Crystal, Case, Theory, Remark, Segregation energy relative to the same defect in bulk MoSi2 (negative = favourable) [eV]
diffusion of the pair of substitutional Cu and a vacancy on Si sites along the (114)[1-10] symmetric tilt grain boundary in C11b MoSi2, -, r2SCAN, not checked against measurements, -3.75
diffusion of the pair of substitutional Mg and a vacancy on Si sites along the coincidence interface of tetragonal MoSi2(110) with Ti-terminated TiN(111), "4:9 lattice match, 0.1° rotation, strains of 0.9% and 0.6% in TiN", PBEsol, "the same calculation in r2SCAN missed its lab check; an idealized interface; may be too low, as the bulk's cell is small", -1.37